DFT results

When lateral Re diffusion within the coincidence-lattice interface of Rh(111) on Ti-terminated TiN(111) (16:13 coincidence cell, rotation angle 13.9°, TiN strained by -0.4% and -0.4%) is calculated with PBEsol (remark: the same calculation in r2SCAN missed its lab check; an idealized interface; metastable, as the host can rebuild around the defect; not relaxed in its magnetic state), the energy change on segregation from the lowest-energy site in bulk Rh (negative if energetically favourable) is 0.18 eV. When Si diffusion along the coherent interface of Rh(111) with Ru(0001) (matched at 1:1 surface cells, rotated by 0°, Ru strained by -0.6% and -0.6%) is calculated with PBEsol (remark: the same calculation in r2SCAN missed its lab check; an idealized interface), the energy change on segregation from the lowest-energy site in bulk Rh (negative if energetically favourable) is 0.03 eV. When O diffusion along the coincidence interface of Rh(111) with Si-terminated 3C-SiC(111) (matched at 4:3 surface cells, rotated by 30°, SiC strained by 0.7% and 0.7%) is calculated with PBEsol (remark: the same calculation in r2SCAN missed its lab check; an idealized interface), the energy change on segregation from the lowest-energy site in bulk Rh (negative if energetically favourable) is -1.74 eV. We ran RPBE on Si impurity at the fcc Rh Σ9 (114)[1-10] symmetric tilt GB (solute concentration per unit boundary area: 0.82 nm⁻²) (remark: the same calculation in r2SCAN missed its lab check) and found that its lowest segregation energy E_seg,min with respect to the most stable solute site in bulk Rh (negative if bound) is -0.40 eV.